LiZn2GaSe4 (I-42m)
functional: DFT (r2SCAN)
formation energy: -1.0 eV per atom

Pd4Cu3As (I4/mmm, No. 139)
functional: DFT (r2SCAN)
formation energy: -0.2 eV per atom

TlZrS2Cl (P21/m, No. 11)
functional: r2SCAN+rVV10
formation energy: -1.6 eV per atom

BaPd2Sn3 (C2/m, No. 12)
functional: DFT (r2SCAN)
formation energy: -0.6 eV per atom

Y6Mg5Bi (Immm, No. 71)
functional: DFT (r2SCAN)
formation energy: -0.2 eV per atom

Ra2Cu2NpSe5 (C2/m, No. 12)
functional: r2SCAN+rVV10
formation energy: -1.5 eV per atom

Y6MgIn5 (Cmmm, No. 65)
functional: DFT (r2SCAN)
formation energy: -0.6 eV per atom

MgGaTe3 (P21/m, No. 11)
functional: r2SCAN+rVV10
formation energy: -0.5 eV per atom

Ca2YRuO6 (Pc, No. 7)
functional: DFT (r2SCAN)
formation energy: -2.7 eV per atom

CaIn3Ga (C2/m, No. 12)
functional: DFT (r2SCAN)
formation energy: -0.3 eV per atom

Ta6NbAl (Pm-3, No. 200)
functional: DFT (r2SCAN)
formation energy: -0.1 eV per atom

VNi4Ga3 (P4/mmm, No. 123)
functional: DFT (r2SCAN)
formation energy: -0.3 eV per atom

Mg3Pd2PtIn3 (P-62m, No. 189)
functional: DFT (r2SCAN)
formation energy: -0.6 eV per atom

LiPb2SbSe4 (Imma, No. 74)
functional: r2SCAN+rVV10
formation energy: -0.7 eV per atom

Pd3Pt4Ag2 (P3m1)
functional: DFT (r2SCAN)
formation energy: 0.0 eV per atom

Mg4Ir7Si6 (Im-3m)
functional: DFT (r2SCAN)
formation energy: -0.7 eV per atom

Ba2SeICl (P3m1)
functional: r2SCAN+rVV10
formation energy: -2.4 eV per atom

Sc12Fe6Sb (Im-3, No. 204)
functional: DFT (r2SCAN)
formation energy: -0.1 eV per atom

C14H11N3S (C2, No. 5)
functional: r2SCAN+rVV10
formation energy: 0.0 eV per atom

Ti5Pd4Pt (P4/mmm, No. 123)
functional: DFT (r2SCAN)
formation energy: -0.6 eV per atom

Ca5GaSi2 (I4/mcm, No. 140)
functional: DFT (r2SCAN)
formation energy: -0.5 eV per atom

K2AgP4O12 (Cc, No. 9)
functional: DFT (r2SCAN)
formation energy: -2.2 eV per atom

NaDyPd6O8 (Pm-3, No. 200)
functional: DFT (r2SCAN)
formation energy: -1.3 eV per atom

K3LaGe2O7 (P63/mmc)
functional: DFT (r2SCAN)
formation energy: -2.3 eV per atom

Ir3PdAl4 (P4/mmm, No. 123)
functional: DFT (r2SCAN)
formation energy: -1.0 eV per atom

ordered Zr0.25Ti0.75Fe (P4/mmm, No. 123)
functional: DFT (r2SCAN)
formation energy: -0.1 eV per atom

TiCo2Ni (P4/mmm)
functional: DFT (r2SCAN)
formation energy: -0.3 eV per atom

Tl3ScF6 (Fm-3m, No. 225)
functional: DFT (r2SCAN)
formation energy: -2.8 eV per atom

SrZnNpO5 (C2/c, No. 15)
functional: r2SCAN+U
formation energy: -2.8 eV per atom

Ac(HSO4)3 (P63, No. 173)
functional: DFT (r2SCAN)
formation energy: -1.7 eV per atom

In2SnSbTe4 (P2/m, No. 10)
functional: r2SCAN+rVV10
formation energy: -0.3 eV per atom

Dy3CuSnS7 (P63)
functional: DFT (r2SCAN)
formation energy: -1.7 eV per atom